With r2SCAN ΔSCF on r2SCAN+rVV10 geometries, we obtain for a surface Ga atom (bonded to 2 As, and to O of the adsorbate; 0.6 Å below the adsorbate-free surface's top heavy atom) beside adsorbed atomic O on clean (110)-oriented GaAs surface (adsorbed at an areal density of 0.74/nm²) (remark: its lab check passed, but had no case like this; its calibration, in a metal, may not carry over; a bond of the surface opens) a BE(Ga 2p3/2) relative to E_vac of the surface prior to adsorption (single-line experimental calibration) of 1122.13 eV.
Calculations on a surface Ga atom (bonded to 3 N, and to F of the adsorbate; 0.2 Å above the adsorbate-free surface's top heavy atom; one of 3 alike) beside reacted NF3 (split into N2 (with N from the slab, on Ga) and 3 × F (on Ga)) on clean (10-10)-oriented GaN surface (adsorbed at an areal density of 1.01/nm²) with r2SCAN ΔSCF on r2SCAN+rVV10 geometries (remark: its lab check passed, but had no case like this; its calibration, in a metal, may not carry over; other products may be lower) yield a BE(Ga 2p3/2) relative to E_vac of the surface prior to adsorption (single-line experimental calibration) of 1122.39 eV.
With HSE06 ΔSCF on r2SCAN+rVV10 geometries, we obtain for a surface Ga atom (bonded to 5 O, and to O of the adsorbate; 1.8 Å below the adsorbate-free surface's top heavy atom) beside the adsorbed product of the step O-GaEt2* + N2O → O-GaEt(OEt)* + N2 (earlier: GaEt3 binds at O-H and loses Et as C2H6) on hydroxylated β-Ga2O3(010), with 5.8 terminal OH and 5.8 bridging OH per nm² (coverage 0.73 per nm²) (remark: its lab check passed, but had no case like this; its calibration, in a metal, may not carry over; the product may have lower forms) a BE(Ga 2p3/2) relative to E_vac of the surface prior to adsorption (single-line experimental calibration) of 1122.51 eV.